Compound & Space group & Case & Functional & Remark & Result \\
\hline
V3C2N & Immm & +1.5% biaxial strain in the (001) plane & MACE-MPA-0 (machine-learned potential) & - & strain energy E_s 7.186 meV per atom; average in-plane stress (tensile positive) 8.388 GPa \\
Cu2SnTe3 & Imm2 & +0.8% (001) biaxial strain & HSE06 & - & strain energy E_s 0.730 meV per atom; average in-plane stress (tensile positive) 0.496 GPa \\
zincblende GaSb & F-43m & +2% (001) biaxial strain & r²SCAN & - & strain energy E_s 6.333 meV per atom; average in-plane stress (tensile positive) 1.713 GPa \\
Zn2SSe & I-42d & +0.5% biaxial strain in the (110) plane & Stillinger-Weber (force field) & - & strain energy E_s 0.499 meV per atom; average in-plane stress (tensile positive) 0.739 GPa \\
LiY2AuO2Te2 & P-4m2 & +1.6% strain applied along the [100] axis & SCAN & - & strain energy E_s 1.891 meV per atom; tension-positive uniaxial stress 1.916 GPa \\
Cd3Zn2S4Se & R3m & -0.5% strain applied along the [11-20] axis & PBEsol & - & strain energy E_s 0.106 meV per atom; tension-positive uniaxial stress -0.295 GPa \\
ordered PtI0.5Br1.5 & P1 & -3% (001) biaxial strain & PBEsol & - & strain energy E_s 3.372 meV per atom; average in-plane stress (tensile positive) -0.648 GPa \\
SnSi3 & P-4m2 & -1.5% uniaxial strain along [100] & PET-MAD-S 1.6 (machine-learned potential) & - & strain energy E_s 2.021 meV per atom; tension-positive uniaxial stress -1.761 GPa \\
AlBN2 & P-4m2 & -0.75% (110) biaxial strain & PBEsol & - & strain energy E_s 1.368 meV per atom; average in-plane stress (tensile positive) -3.503 GPa \\
Hf3Pt2SSe9 & P3m1 & -0.5% strain applied along the [1-100] axis & r²SCAN+rVV10 & - & strain energy E_s 0.238 meV per atom; tension-positive uniaxial stress -0.627 GPa \\
GaAlN2 & R-3m & +3% shear strain between [0001] and [1-100] & r²SCAN & - & strain energy E_s 3.900 meV per atom; stress in shear 4.713 GPa \\
Ba2PbSnSe3S & Pm & +2% strain applied along the [001] axis & PET-OMat-S (machine-learned potential) & - & strain energy E_s 0.977 meV per atom; tension-positive uniaxial stress 0.444 GPa \\
ordered Cs1.5Rb0.5Te & P-4m2 & -1.5% (001) biaxial strain & r²SCAN & - & strain energy E_s 1.487 meV per atom; average in-plane stress (tensile positive) -0.274 GPa \\
Zr3Ti6CN2 & C2/m & +0.8% (001) biaxial strain & PET-MAD-S 1.6 (machine-learned potential) & - & strain energy E_s 1.566 meV per atom; average in-plane stress (tensile positive) 2.116 GPa \\
Cu2PS4 & I-42m & +1.2% (001) biaxial strain & SevenNet-l3i5 (machine-learned potential) & - & strain energy E_s 0.415 meV per atom; average in-plane stress (tensile positive) 0.290 GPa \\
rocksalt CdO & - & -1.6% strain applied along the [001] axis & r²SCAN+D3(BJ) & - & strain energy E_s 1.713 meV per atom; tension-positive uniaxial stress -2.710 GPa \\
10H-ZnS & P63mc & -2.4% (0001) biaxial strain & SevenNet-l3i5 (machine-learned potential) & - & strain energy E_s 10.56 meV per atom; average in-plane stress (tensile positive) -3.588 GPa \\
Ta2Co & I4/mcm & -1% (110) biaxial strain & HSE06 & - & strain energy E_s 2.358 meV per atom; average in-plane stress (tensile positive) -2.634 GPa \\
HfAg5 & P4/mmm & +1% (001) biaxial strain & optB88-vdW & doubtful & strain energy E_s 1.187 meV per atom \\
zincblende MgTe & - & -1% (111) biaxial strain & LDA & - & strain energy E_s 1.354 meV per atom; average in-plane stress (tensile positive) -0.666 GPa \\
half-Heusler ZrCoAs & - & +2.4% (001) biaxial strain & PET-OMat-S (machine-learned potential) & - & strain energy E_s 16.05 meV per atom; average in-plane stress (tensile positive) 6.303 GPa \\
HgPbSe2 & P-4m2 & +3% biaxial strain in the (110) plane, other dimensions held & PBEsol & - & strain energy E_s 15.39 meV per atom; average in-plane stress (tensile positive) 2.293 GPa \\
PbCd2SeTe2 & Cm & -0.75% strain applied along the [010] axis & PBEsol & - & strain energy E_s 0.193 meV per atom; tension-positive uniaxial stress -0.232 GPa \\
MgCd2S3 & P-3m1 & -1% (0001) biaxial strain & PBEsol & - & strain energy E_s 1.944 meV per atom; average in-plane stress (tensile positive) -1.472 GPa \\